Q: What does DFT (PBE) give for the neutral Ba vacancy in barium aluminum tantalate in P4/mmm (periodic cell with 40 atoms)?
A: The mean outward shift of the defect site's first shell of neighbours is 0.028 Å and the largest shift of a host atom is 0.120 Å.